Calculated properties

| formula | functional | remark | distance to the nearest W atom (at the easiest hop's saddle) [Å] | height above the clean surface's outermost atom (at the easiest hop's saddle) [Å] | Bader charge (at the easiest hop's saddle) [e] | magnitude of its Hirshfeld spin moment (at the easiest hop's saddle) [μB] |
|---|---|---|---|---|---|---|
| single V atom adsorbed on W(100) | r²SCAN+rVV10 | the slab's magnetism may be an artefact | 2.28 | 1.11 | 0.48 | 1.68 |